Computed values

Crystal & Symmetry & System & Theory & Remark & Result \\
\hline
MnBi2S2Te2 & R3m & Sn substituting for Bi (next to 6 S), 25% Sn & rev-vdW-DF2 & - & lattice constant a 4.053 Å; lattice constant c 39.24 Å; mean distance from the doped site to its 6 nearest neighbours 2.909 Å; change in volume per atom -2.316 % \\
LiBC5 & Amm2, No. 38 & (010) face, 11.5 Å thick layer & PBE & - & surface energy 3.18 J/m² \\
Cs2InAlBr2Cl4 & I4/mmm, No. 139 & - & PBEsol & - & volume 31.4 Å³ per atom \\
Bi2V2O7Cl & P1, No. 1 & mid pair & PBE0 & doubtful & calculated widest gap near the Fermi level 3.763 eV \\
Nb2CN & P-6m2, No. 187 & chlorine-for-carbon substitution (ClC), substitution level 1/12 & LDA & - & density of states within about 0.4 eV of the Fermi level 0.428 states/eV per atom \\
BiSbS3 & Cm, No. 8 & sheet, N = 2 layers & PBE+D3(BJ) & doubtful & ionization potential 6.10 eV \\
Bi2O2S & I4/mmm & (101) surface, 11.1 Å film & r2SCAN & - & electron affinity 2.93 eV \\
LuSe & - & (110) film, about 10 Å thick, with Pb for the outermost Lu & PBEsol & - & density of states within about 0.2 eV of the Fermi level 0.472 states/eV per atom \\